Computed values

HSE12s gives TaPd₆Zn (P4/mmm, no. 123) (at 9 GPa) (remark: doubtful) an electronic density of states near the Fermi level (within about 0.2 eV) of 0.193 states/eV per atom.
OFR2 gives TaIr₇ (Fm3̄m, no. 225) an electronic density of states near the Fermi level (within about 0.2 eV) of 0.797 states/eV per atom.
HSE06 gives BaMgCu2P2 (P-3m1) (+3% biaxial strain in the (10-10) plane) an electronic density of states near the Fermi level (within about 0.2 eV) of 0.050 states/eV per atom.
r2SCAN-L gives Sc₂Pd₂Pb (P4/mbm, no. 127) (-3% biaxial strain in the (110) plane) (remark: doubtful) an electronic density of states near the Fermi level (within about 0.2 eV) of 0.425 states/eV per atom.
r2SCAN predicts that CrFe₂ZnN (P4/mmm, no. 123) has an electronic density of states near the Fermi level (within about 0.2 eV) of 0.747 states/eV per atom, a degree of spin polarisation around E_F of -45.07 % and a maximum atom-resolved spin moment of 2.241 μB.
r2SCAN predicts that Rb2TaBr2I4 (I4/mmm) (remark: doubtful: a missing or small moment may come from starting with too little spin, or none) has an electronic density of states near the Fermi level (within about 0.2 eV) of 0.762 states/eV per atom.
PBEsol gives LaCoGe (P4/nmm, no. 129) (-1.5% biaxial strain in the (001) plane) an electronic density of states near the Fermi level (within about 0.2 eV) of 0.571 states/eV per atom, a degree of spin polarisation around E_F of 37.66 %, a maximum atom-resolved spin moment of 0.380 μB, a MAE (positive for easy axis) of -0.017 meV/atom, a magnetocrystalline anisotropy constant K (K > 0 for an easy axis) of -0.137 MJ/m³ and an orbital part of the moment on the most strongly magnetic element of 0.016 μB.
MS2 gives V3Nb5 (P4/mmm) (on the lattice of V3Mo5) an electronic density of states near the Fermi level (within about 0.2 eV) of 1.482 states/eV per atom.
PBEsol predicts that SnGaH₅ (Immm, no. 71) has an electronic density of states near the Fermi level (within about 0.2 eV) of 0.163 states/eV per atom.
r2SCAN gives Cr₂C (I4/mcm, no. 140) an electronic density of states near the Fermi level (within about 0.2 eV) of 0.792 states/eV per atom.
r2SCAN-L gives FeIr4In3 (P4/mmm) (on the lattice of FeIr4Al3) an electronic density of states near the Fermi level (within about 0.2 eV) of 0.574 states/eV per atom, a degree of spin polarisation around E_F of -60.36 % and a maximum atom-resolved spin moment of 3.048 μB.
LDA gives MnAu₆Cd (C2/m, no. 12) an electronic density of states near the Fermi level (within about 0.2 eV) of 0.395 states/eV per atom, a degree of spin polarisation around E_F of -23.69 % and a maximum atom-resolved spin moment of 3.788 μB.